| crystal | space group | system | method | result | experimental value |
|---|---|---|---|---|---|
| InGaSe2 | - | sheet, +2.25% biaxial strain in its plane | PBE0@PBE | calculated direct band gap 2.545 eV | - |
| Pb2InNbO6 (lead indium niobate) | Amm2 | +2% biaxial strain in the (100) plane | DFT-PBE | calculated direct band gap 2.740 eV | - |
| Zn2GaAl3O8 | Cm | +0.8% biaxial strain in the (100) plane | SCAN | conduction-band effective mass 0.32 mₑ | - |
| YNi2Ge2 | I4/mmm | - | vdW-DF-cx | DOS within ~0.2 eV of E_F 0.660 states/eV per atom | - |
| CsBaSb4 | Pm | - | TPSS | DOS within ~0.2 eV of E_F 0.294 states/eV per atom | - |
| A7 antimony | - | at 3 GPa | DFT-PBEsol | a-axis length 4.265 angstrom; c lattice constant 10.70 angstrom; mass density 7.195 g/cc; mean distance to the closest neighbouring atom 2.916 angstrom; shortest bond length from Sb to its first coordination sphere 2.916 angstrom; maximum first-shell bond length around antimony 2.916 angstrom | Sb (grey, R-3m) at ambient pressure: density = 6.68 g/cm³ (293 K); Sb (trigonal, hexagonal axes, R-3m) at ambient pressure: a = 4.299, c = 11.25 Å |
| Ge2N2O | Cmc21 | on the lattice of Ti2N2O | PBE0 | calculated band gap 3.41 eV | - |
| CaZrO3 | P4mm | on the lattice of PbZrO3 | GW (G₀W₀@PBE) | calculated band gap 4.86 eV | - |